Simulation summary

rock-salt LaO (100) surface / DFT-r2SCAN / surface energy per unit area 0.85 J/m2
LiSc2Zn4Al (P4/mmm), (111) surface / DFT-PBEsol / surface energy per unit area 1.43 J/m2
orthorhombic MnO2Zn (120) surface (Pmn21) / DFT-r2SCAN / surface energy per unit area 1.12 J/m2
orthorhombic C3TiV2 (130) surface (Immm) / DFT-r2SCAN / surface energy per unit area 1.47 J/m2
KLiO2 (P63/mmc), (10-11) surface, another cut / DFT-r2SCAN (remark: may be polar) / surface energy per unit area 0.45 J/m2
WO3 (I-42d), (001) surface / r2SCAN+U / surface energy per unit area 0.70 J/m2
cubic Cu4MnY (111) surface (F-43m) / DFT-r2SCAN / surface energy per unit area 1.47 J/m2
rhombohedral O12Pb4TiZr3 (10-11) surface (R3m) / DFT-r2SCAN / surface energy per unit area 1.07 J/m2